Computed values

1. tetragonal CoMn (space group P4/nmm): DFT (r2SCAN) (remark: on (001)) potential of zero charge in r2SCAN -1.26 V, double layer's capacitance in r2SCAN 23.0 μF/cm²